Q: What does HSE give for defect chalcopyrite zinc thiogallate (temperature: 300)?
A: The HSE06 BTE lattice thermal conductivity κ$_L$ in the best-conducting direction at 300 K is 19.31 W m⁻¹ K⁻¹, the average isotopically pure lattice thermal conductivity at 300 K (BTE, HSE06) is 16.25 W m⁻¹ K⁻¹, the four-phonon scattering fraction for heat-carrying phonons at 300 K (BTE, HSE06) is 8.0 %, the phonon mean free path at 50% cumulative lattice thermal conductivity at 300 K (BTE, HSE06) is 179.7 nm, the lattice thermal conductivity along the a axis at 300 K from the Boltzmann transport equation with HSE06 is 13.90 W m⁻¹ K⁻¹ and the lattice thermal conductivity along the b axis at 300 K from the Boltzmann transport equation with HSE06 is 13.90 W m⁻¹ K⁻¹.

Q: What does HSE give for BaMgPt$_2$O$_6$ (P$\bar{3}$1m) (temperature: 300)?
A: The HSE06 BTE lattice thermal conductivity κ$_L$ in the best-conducting direction at 300 K is 12.49 W m⁻¹ K⁻¹, the average isotopically pure lattice thermal conductivity at 300 K (BTE, HSE06) is 9.19 W m⁻¹ K⁻¹, the four-phonon scattering fraction for heat-carrying phonons at 300 K (BTE, HSE06) is 7.7 %, the phonon mean free path at 50% cumulative lattice thermal conductivity at 300 K (BTE, HSE06) is 22.9 nm, the lattice thermal conductivity along the a axis at 300 K from the Boltzmann transport equation with HSE06 is 12.49 W m⁻¹ K⁻¹ and the lattice thermal conductivity along the b axis at 300 K from the Boltzmann transport equation with HSE06 is 12.49 W m⁻¹ K⁻¹.

Task: estimate the HSE result for CuBe$_2$AlO$_4$ (P$\bar{3}$m1) (temperature: 300).
Answer: HSE06 BTE lattice thermal conductivity κ$_L$ in the best-conducting direction at 300 K 101.39 W m⁻¹ K⁻¹, average isotopically pure lattice thermal conductivity at 300 K (BTE, HSE06) 88.98 W m⁻¹ K⁻¹, four-phonon scattering fraction for heat-carrying phonons at 300 K (BTE, HSE06) 5.7 %, phonon mean free path at 50% cumulative lattice thermal conductivity at 300 K (BTE, HSE06) 52.6 nm, lattice thermal conductivity along the a axis at 300 K from the Boltzmann transport equation with HSE06 101.39 W m⁻¹ K⁻¹ and lattice thermal conductivity along the b axis at 300 K from the Boltzmann transport equation with HSE06 101.39 W m⁻¹ K⁻¹

Task: estimate the HSE result for Mg$_6$SeS$_5$ (C2/m).
Answer: HSE06 BTE lattice thermal conductivity κ$_L$ in the best-conducting direction at 300 K 6.34 W m⁻¹ K⁻¹

Task: estimate the HSE result for GaAl$_2$N$_3$ (Cmc2$_1$) (temperature: 300, grain: 20).
Answer: HSE06 BTE lattice thermal conductivity κ$_L$ in the best-conducting direction at 300 K 119.49 W m⁻¹ K⁻¹, average isotopically pure lattice thermal conductivity at 300 K (BTE, HSE06) 115.22 W m⁻¹ K⁻¹, four-phonon scattering fraction for heat-carrying phonons at 300 K (BTE, HSE06) 1.6 %, phonon mean free path at 50% cumulative lattice thermal conductivity at 300 K (BTE, HSE06) 669.1 nm, lattice thermal conductivity along the a axis at 300 K from the Boltzmann transport equation with HSE06 105.14 W m⁻¹ K⁻¹ and lattice thermal conductivity along the b axis at 300 K from the Boltzmann transport equation with HSE06 109.02 W m⁻¹ K⁻¹